Computed values

hexagonal In2O9Si3Zr in P63/m by DFT (r2SCAN) => electron effective mass for density of states calculations 2.83 mₑ, electron effective mass in the lightest direction 0.40 mₑ, effective electron mass mn* in the direction of largest mass 5.24 mₑ, splitting between the lowest and next conduction bands at the conduction band minimum 0.53 eV, valence-band DOS effective mass 1.45 mₑ, smallest principal effective mass of holes 1.16 mₑ
Hg3Te2Cl2 in I213 by r²SCAN+rVV10 => electron effective mass for density of states calculations 1.45 mₑ, electron effective mass in the lightest direction 0.49 mₑ, effective electron mass mn* in the direction of largest mass 0.49 mₑ, splitting between the lowest and next conduction bands at the conduction band minimum 0.00 eV, valence-band DOS effective mass 8.93 mₑ, smallest principal effective mass of holes 2.24 mₑ
chalcopyrite zinc silicon arsenide by r²SCAN+rVV10 => electron effective mass for density of states calculations 0.58 mₑ, electron effective mass in the lightest direction 0.29 mₑ, effective electron mass mn* in the direction of largest mass 0.57 mₑ, splitting between the lowest and next conduction bands at the conduction band minimum 0.36 eV, valence-band DOS effective mass 0.40 mₑ, smallest principal effective mass of holes 0.29 mₑ
rhombohedral GaO6SbZn2 in R3 by DFT (r2SCAN) => electron effective mass for density of states calculations 0.25 mₑ, electron effective mass in the lightest direction 0.25 mₑ, effective electron mass mn* in the direction of largest mass 0.26 mₑ, splitting between the lowest and next conduction bands at the conduction band minimum 4.32 eV, valence-band DOS effective mass 12.19 mₑ, smallest principal effective mass of holes 2.20 mₑ
monoclinic Na2O6SnTe in P21/c by DFT (r2SCAN) => electron effective mass for density of states calculations 0.49 mₑ, electron effective mass in the lightest direction 0.46 mₑ, effective electron mass mn* in the direction of largest mass 0.55 mₑ, splitting between the lowest and next conduction bands at the conduction band minimum 2.73 eV, valence-band DOS effective mass 7.76 mₑ, smallest principal effective mass of holes 3.43 mₑ
chalcopyrite copper iron sulfide by r²SCAN+rVV10 => electron effective mass for density of states calculations 1.81 mₑ, electron effective mass in the lightest direction 1.33 mₑ, effective electron mass mn* in the direction of largest mass 1.78 mₑ, splitting between the lowest and next conduction bands at the conduction band minimum 0.28 eV, valence-band DOS effective mass 1.84 mₑ, smallest principal effective mass of holes 0.79 mₑ
Tl3Cu3Ta2S8 in C2 by DFT (r2SCAN) => electron effective mass for density of states calculations 1.85 mₑ, electron effective mass in the lightest direction 0.966 mₑ, effective electron mass mn* in the direction of largest mass 2.524 mₑ, splitting between the lowest and next conduction bands at the conduction band minimum 0.02 eV, valence-band DOS effective mass 3.566 mₑ, smallest principal effective mass of holes 0.958 mₑ
MgHgP2S6 in R3 by r²SCAN+rVV10 => electron effective mass for density of states calculations 0.473 mₑ, electron effective mass in the lightest direction 0.288 mₑ, effective electron mass mn* in the direction of largest mass 1.447 mₑ, minimum vertical separation between the two lowest conduction bands near the CBM 1.64 eV, valence-band DOS effective mass 5.104 mₑ, smallest principal effective mass of holes 0.894 mₑ
orthorhombic Br4In3Tl in Amm2 by DFT (r2SCAN) => electron effective mass for density of states calculations 0.42 mₑ, electron effective mass in the lightest direction 0.18 mₑ, effective electron mass mn* in the direction of largest mass 0.37 mₑ, splitting between the lowest and next conduction bands at the conduction band minimum 1.06 eV, valence-band DOS effective mass 0.72 mₑ, smallest principal effective mass of holes 0.20 mₑ
hexagonal chromium trichloride in P63/mcm by r²SCAN+rVV10 => electron effective mass for density of states calculations 11.60 mₑ, electron effective mass in the lightest direction 1.94 mₑ, effective electron mass mn* in the direction of largest mass 7.44 mₑ, splitting between the lowest and next conduction bands at the conduction band minimum 0.00 eV, valence-band DOS effective mass 11.39 mₑ, smallest principal effective mass of holes 4.16 mₑ
orthorhombic magnesium silicon nitride by DFT (r2SCAN) => electron effective mass for density of states calculations 0.36 mₑ, electron effective mass in the lightest direction 0.36 mₑ, effective electron mass mn* in the direction of largest mass 0.38 mₑ, splitting between the lowest and next conduction bands at the conduction band minimum 1.27 eV, valence-band DOS effective mass 3.14 mₑ, smallest principal effective mass of holes 0.95 mₑ
hexagonal HHf2NbS6 in P63/mmc by r²SCAN+D4 => electron effective mass for density of states calculations 2.50 mₑ, smallest splitting between the lowest and next conduction bands near the conduction band minimum 0.00 eV, electron effective mass in the lightest direction 0.39 mₑ, splitting between the lowest and next conduction bands at the conduction band minimum 0.00 eV, valence-band DOS effective mass 1.39 mₑ, minimum splitting between the top two valence bands near the VBM 0.00 eV
rhombohedral CsI3Tl in R-3 by r²SCAN+rVV10 => electron effective mass for density of states calculations 0.59 mₑ, electron effective mass in the lightest direction 0.23 mₑ, effective electron mass mn* in the direction of largest mass 0.36 mₑ, splitting between the lowest and next conduction bands at the conduction band minimum 4.26 eV, valence-band DOS effective mass 3.36 mₑ, smallest principal effective mass of holes 0.57 mₑ
Mn2SeS in Pmmn by DFT (r2SCAN) => electron effective mass for density of states calculations 2.07 mₑ, electron effective mass in the lightest direction 0.64 mₑ, effective electron mass mn* in the direction of largest mass 2.51 mₑ, splitting between the lowest and next conduction bands at the conduction band minimum 0.00 eV, valence-band DOS effective mass 0.54 mₑ, smallest principal effective mass of holes 0.27 mₑ
scheelite-type thorium germanate by DFT (r2SCAN) => electron effective mass for density of states calculations 0.71 mₑ, electron effective mass in the lightest direction 0.69 mₑ, effective electron mass mn* in the direction of largest mass 0.79 mₑ, splitting between the lowest and next conduction bands at the conduction band minimum 0.90 eV, valence-band DOS effective mass 9.19 mₑ, smallest principal effective mass of holes 2.75 mₑ
Sn4OSe3 in Pmn21 by r²SCAN+rVV10 => electron effective mass for density of states calculations 0.80 mₑ, electron effective mass in the lightest direction 0.56 mₑ, effective electron mass mn* in the direction of largest mass 2.85 mₑ, splitting between the lowest and next conduction bands at the conduction band minimum 0.85 eV, valence-band DOS effective mass 0.50 mₑ, smallest principal effective mass of holes 0.09 mₑ
tetragonal AgLaO4Ti in P4/nmm by DFT (r2SCAN) => electron effective mass for density of states calculations 0.80 mₑ, electron effective mass in the lightest direction 0.65 mₑ, effective electron mass mn* in the direction of largest mass 1.67 mₑ, splitting between the lowest and next conduction bands at the conduction band minimum 0.76 eV, valence-band DOS effective mass 5.40 mₑ, smallest principal effective mass of holes 1.01 mₑ
β-silver gallium oxide by DFT (r2SCAN) => electron effective mass for density of states calculations 0.25 mₑ, electron effective mass in the lightest direction 0.21 mₑ, effective electron mass mn* in the direction of largest mass 0.30 mₑ, splitting between the lowest and next conduction bands at the conduction band minimum 4.13 eV, valence-band DOS effective mass 19.71 mₑ, smallest principal effective mass of holes 4.36 mₑ
orthorhombic rubidium auride in Cmcm by r²SCAN+rVV10 => electron effective mass for density of states calculations 0.45 mₑ, electron effective mass in the lightest direction 0.13 mₑ, effective electron mass mn* in the direction of largest mass 0.34 mₑ, splitting between the lowest and next conduction bands at the conduction band minimum 1.92 eV, valence-band DOS effective mass 0.53 mₑ, smallest principal effective mass of holes 0.15 mₑ
monoclinic AgNO3·H2O in C2 by r²SCAN+D4 => electron effective mass for density of states calculations 2.38 mₑ, smallest splitting between the lowest and next conduction bands near the conduction band minimum 0.39 eV, electron effective mass in the lightest direction 0.72 mₑ, splitting between the lowest and next conduction bands at the conduction band minimum 0.43 eV, valence-band DOS effective mass 10.53 mₑ, minimum splitting between the top two valence bands near the VBM 0.02 eV
orthorhombic AsNaZn in Pnma by r²SCAN+rVV10 => electron effective mass for density of states calculations 0.08 mₑ, electron effective mass in the lightest direction 0.07 mₑ, effective electron mass mn* in the direction of largest mass 0.11 mₑ, splitting between the lowest and next conduction bands at the conduction band minimum 0.24 eV, valence-band DOS effective mass 1.30 mₑ, smallest principal effective mass of holes 0.61 mₑ
trigonal Mo2S2Se4W in P3m1 by r²SCAN+D4 => electron effective mass for density of states calculations 2.33 mₑ, smallest splitting between the lowest and next conduction bands near the conduction band minimum 0.01 eV, electron effective mass in the lightest direction 0.53 mₑ, splitting between the lowest and next conduction bands at the conduction band minimum 0.01 eV, valence-band DOS effective mass 1.43 mₑ, minimum splitting between the top two valence bands near the VBM 0.37 eV
rhombohedral BeO2Sr in R-3c by DFT (r2SCAN) => electron effective mass for density of states calculations 0.47 mₑ, electron effective mass in the lightest direction 0.33 mₑ, effective electron mass mn* in the direction of largest mass 0.57 mₑ, splitting between the lowest and next conduction bands at the conduction band minimum 1.66 eV, valence-band DOS effective mass 6.65 mₑ, smallest principal effective mass of holes 4.09 mₑ
Pb3V2O8 in R-3m by DFT (r2SCAN) => electron effective mass for density of states calculations 11.98 mₑ, electron effective mass in the lightest direction 4.64 mₑ, effective electron mass mn* in the direction of largest mass 5.46 mₑ, splitting between the lowest and next conduction bands at the conduction band minimum 0.05 eV, valence-band DOS effective mass 7.34 mₑ, smallest principal effective mass of holes 1.62 mₑ
trigonal tellurium disulfide in P-3m1 by DFT (r2SCAN) => electron effective mass for density of states calculations 0.25 mₑ, electron effective mass in the lightest direction 0.14 mₑ, effective electron mass mn* in the direction of largest mass 0.89 mₑ, splitting between the lowest and next conduction bands at the conduction band minimum 1.02 eV, valence-band DOS effective mass 2.10 mₑ, smallest principal effective mass of holes 0.71 mₑ
monoclinic Cu4I2S in P21 by r²SCAN+D4 => electron effective mass for density of states calculations 0.39 mₑ, smallest splitting between the lowest and next conduction bands near the conduction band minimum 0.05 eV, electron effective mass in the lightest direction 0.26 mₑ, effective electron mass mn* in the direction of largest mass 0.70 mₑ, splitting between the lowest and next conduction bands at the conduction band minimum 0.12 eV, valence-band DOS effective mass 3.34 mₑ
monoclinic S4SiSn2 in C2/c by r²SCAN+rVV10 => electron effective mass for density of states calculations 0.99 mₑ, electron effective mass in the lightest direction 0.37 mₑ, effective electron mass mn* in the direction of largest mass 1.24 mₑ, splitting between the lowest and next conduction bands at the conduction band minimum 0.97 eV, valence-band DOS effective mass 1.80 mₑ, smallest principal effective mass of holes 1.01 mₑ
SiSe2 in Pna21 by r²SCAN+rVV10 => electron effective mass for density of states calculations 2.89 mₑ, electron effective mass in the lightest direction 0.39 mₑ, effective electron mass mn* in the direction of largest mass 4.53 mₑ, splitting between the lowest and next conduction bands at the conduction band minimum 0.53 eV, valence-band DOS effective mass 1.90 mₑ, smallest principal effective mass of holes 0.57 mₑ
InGeSbO6 in P312 by DFT (r2SCAN) => electron effective mass for density of states calculations 0.24 mₑ, electron effective mass in the lightest direction 0.23 mₑ, effective electron mass mn* in the direction of largest mass 0.26 mₑ, splitting between the lowest and next conduction bands at the conduction band minimum 4.49 eV, valence-band DOS effective mass 14.82 mₑ, smallest principal effective mass of holes 1.62 mₑ
monoclinic Cl2NbS2 in C2/m by DFT (r2SCAN) => electron effective mass for density of states calculations 2.11 mₑ, electron effective mass in the lightest direction 1.12 mₑ, effective electron mass mn* in the direction of largest mass 4.27 mₑ, splitting between the lowest and next conduction bands at the conduction band minimum 0.60 eV, valence-band DOS effective mass 4.81 mₑ, smallest principal effective mass of holes 1.39 mₑ
Hg(SeCN)2 in P21/c by r²SCAN+D4 => electron effective mass for density of states calculations 2.53 mₑ, smallest splitting between the lowest and next conduction bands near the conduction band minimum 0.00 eV, electron effective mass in the lightest direction 0.70 mₑ, effective electron mass mn* in the direction of largest mass 7.31 mₑ, splitting between the lowest and next conduction bands at the conduction band minimum 0.00 eV, valence-band DOS effective mass 2.90 mₑ
monoclinic As4CrOs in P2/m by DFT (r2SCAN) => electron effective mass for density of states calculations 2.39 mₑ, electron effective mass in the lightest direction 0.67 mₑ, effective electron mass mn* in the direction of largest mass 5.11 mₑ, splitting between the lowest and next conduction bands at the conduction band minimum 0.18 eV, valence-band DOS effective mass 2.48 mₑ, smallest principal effective mass of holes 0.82 mₑ